α-cristobalite SiO2(101) with 4.9 F per nm², etch step (*O)2SiF2 + CF3(g) → (*O)SiF2(CF3) + *O• (CF3• breaking the Si-O back bond, from the Si side; once the site has reacted with 1 HF), 1.63 nm² cell; r2SCAN+rVV10; Si-C distance at the transition state (a bond that the reaction forms): 1.92 Å; scissile Si–O bond length in the transition structure: 2.07 Å